According to r2SCAN, Sn2Ge (#138) has a mean atomic volume of 32 Å³ per atom.
At the HSE06 level, ZnGa2HfN4 (I-42m) shows a calculated band gap of 3.4 eV.
According to r²SCAN+rVV10, SrCuAsH (#129) has a reflectivity difference ΔR between polarisations at λ = 1064 nm of 36 points.
According to r²SCAN+U, Nb2MoO3 (#123) has a mass per unit volume of 7.37 g cm⁻³, a formation energy ΔEcp relative to the most competing phases of 285 meV/atom and a D(EF) of 0.28 per eV per atom.
At the r²SCANh level, Na5Mn2AlF12 (#2) shows a calculated min. direct gap of 3.73 eV, a mass per unit volume of 3.28 g cm⁻³ and a formation energy ΔEcp relative to the most competing phases of 42 meV/atom.
According to r²SCAN+U, Ni15Ge2O19 (#162) has a mass per unit volume of 5.64 g cm⁻³ and a formation energy ΔEcp relative to the most competing phases of 100 meV/atom.
At the HSE06 level, CdZnO2 (#26) shows a calculated band gap of 1.6 eV.
According to r²SCAN+U, Hf2MoO6 (P-1) has a mass per unit volume of 9.06 g cm⁻³ and a formation energy ΔEcp relative to the most competing phases of 76 meV/atom.
At the r2SCAN level, Cs3Ti2S2Br7 (#63) shows a ΔEf of -1.7 eV per atom.
At the r2SCAN level, a (110)-oriented Ta2ZnGa5 surface (#115) shows a surface energy per unit area of 1.7 J/m².
According to phonons alone in r²SCAN, at 300 K, DyCuAl3 (#107) has a mean free path of conduction electrons at 300 K with the r2SCAN meta-GGA of 16.5 nm.
According to r2SCAN, TiTaB2 (Pmc21) has a mass per unit volume of 9.55 g cm⁻³, a formation energy ΔEcp relative to the most competing phases of -14 meV/atom, an E_coh per atom of 7.17 eV per atom and a D(EF) of 0.31 per eV per atom.
According to AMSET without the carriers' screening of phonons (r²SCAN's bands fitted to HSE06's, with spin-orbit coupling), AgAs2 (P21/c) (temperature: 600, bands: hse06, carriers: electrons, doping: 19) has a polar optical phonon (POP) fraction of intrinsic electron scattering at 600 K of 61 %, an electron POP scattering rate at 600 K (undoped crystal) of 17.5 per ps, a σ (AMSET, ne = 10¹⁹ cm⁻³, T = 600 K) of 218 S/cm and an AMSET-predicted Seebeck coefficient α at 600 K for 10¹⁹ cm⁻³ electron doping of -375 μV K⁻¹.
At the HSE06 level, ScIrS3 (#148) shows a calculated band gap of 1.6 eV.
According to Boltzmann equation in r²SCAN, YScO2S (#156) (temperature: 300, grain: 20) has a lattice thermal conductivity (κxx + κyy + κzz)/3 at 300 K (r2SCAN, BTE) of 9.06 W/(m K), a smallest principal value of the lattice thermal conductivity tensor at 300 K from the Boltzmann transport equation with r²SCAN of 7.05 W/(m K), a κL,max/κL,min at 300 K (r2SCAN, BTE) of 1.43, an average frequency-normalised phonon linewidth at 300 K (Boltzmann transport, r2SCAN) of 1.86 %, a wave-like tunneling fraction of the lattice thermal conductivity at 300 K from the Boltzmann transport equation with r2SCAN of 1.89 % and an average lattice thermal conductivity at 300 K for a grain size of 20 nm (r2SCAN) of 4 W/(m K).
According to r2SCAN, MgBe2Ti4N6 (#160) has a mass per unit volume of 4.60 g cm⁻³, a formation energy ΔEcp relative to the most competing phases of 45 meV/atom, an E_coh per atom of 5.98 eV per atom and a D(EF) of 0.26 per eV per atom.